First-principles data

Pb7CdTe8 (Pmmm) by PET-OMAD-S (machine-learned potential) -> enthalpy of formation -0.35 eV per atom
SiO2 (silicon(IV) oxide) (Pnma) by DFT-HSE06 -> enthalpy of formation -2.70 eV per atom; vs experiment: SiO2 (α): formation enthalpy = -910.7 kJ/mol (single crystal, 298.15 K, calorimetry)
InAlS2 (C2/c) by DFT-r2SCAN -> enthalpy of formation -0.97 eV per atom
Be2CdZnSe4 (Amm2) by PET-MAD-S 1.6 (machine-learned potential) -> enthalpy of formation -0.82 eV per atom